Computed values

Formula	Space group	lab value	Method	ΔH_f [eV atom⁻¹]
LiH₂N	P4̄2₁m	LiH2N (tetragonal, I-4): formation enthalpy -182 kJ/mol (298 K)	rVV10	-0.54